DFT results

Q: What does LAK give for K3AgAu2As2 (C2/m, No. 12) (remark: doubtful)?
A: The electron effective mass m* is 0.39 mₑ.

Q: What does rMS-RPBEl give for MoIr7 (Fm-3m)?
A: The near-Fermi-level density of states (DOS, window half-width ≈ 0.4 eV) is 0.764 states/eV per atom.

Task: estimate the r2SCAN result for Ag5Pd3Al (Imm2).
Answer: heat of formation -0.20 eV/atom

Q: What does SCAN+rVV10 give for the point defect Ge_{Al} in Hf2RhAl3 (R-3m, No. 166) (doped with 16.7% germanium)?
A: The near-Fermi-level density of states (DOS, window half-width ≈ 0.4 eV) is 0.681 states/eV per atom.